According to PBEsol+U, nickel orthotitanate [No. 227] (remark: without LO-TO splitting) has a highest zone-center phonon of 759 cm⁻¹.

According to DFT (r2SCAN), alpha-zinc diphosphide [No. 96] (remark: without LO-TO splitting) has a highest zone-center phonon of 481 cm⁻¹.

According to DFT (r2SCAN), La3BiO4Se3 [Amm2] (remark: without LO-TO splitting) has a highest zone-center phonon of 441 cm⁻¹.

At the DFT (r2SCAN) level, Cs2Cu3HfF12 [No. 166] (remark: without LO-TO splitting) shows a highest zone-center phonon of 590 cm⁻¹.

According to r²SCAN+rVV10, Tl2PbHfS4 [No. 15] (remark: without LO-TO splitting) has a highest zone-center phonon of 325 cm⁻¹.

At the r²SCAN+rVV10 level, Rb2As3 [Fmmm] (remark: without LO-TO splitting) shows a highest zone-center phonon of 288 cm⁻¹.

At the r²SCAN+rVV10 level, AgPb2Br5 [No. 15] (remark: without LO-TO splitting) shows a highest zone-center phonon of 139 cm⁻¹.

At the r²SCAN+rVV10 level, K3GeSe3 [No. 12] (remark: without LO-TO splitting) shows a highest zone-center phonon of 299 cm⁻¹.

According to DFT (r2SCAN), YAlWO6 [No. 163] (remark: without LO-TO splitting) has a highest zone-center phonon of 826 cm⁻¹.

According to r²SCAN+U, AgCoCrF6 [No. 163] (remark: without LO-TO splitting) has a highest zone-center phonon of 576 cm⁻¹.

According to DFT (r2SCAN), Li3Sr2NbN4 [No. 58] (remark: without LO-TO splitting) has a highest zone-center phonon of 802 cm⁻¹.

According to r²SCAN+U, Mg2FeRuO6 [No. 146] (remark: without LO-TO splitting) has a highest zone-center phonon of 715 cm⁻¹.

According to r²SCAN+U, Sr4MoO6 [No. 15] (remark: without LO-TO splitting) has a highest zone-center phonon of 609 cm⁻¹.

At the DFT (r2SCAN) level, matteuccite (NaHSO4·H2O) (remark: without LO-TO splitting) shows a highest zone-center phonon of 3611 cm⁻¹.

At the r²SCAN+U level, MnHfTiO6 [No. 102] (remark: without LO-TO splitting) shows a highest zone-center phonon of 806 cm⁻¹.

According to r²SCAN+rVV10, BSF [P21/m] (remark: without LO-TO splitting) has a highest zone-center phonon of 1266 cm⁻¹.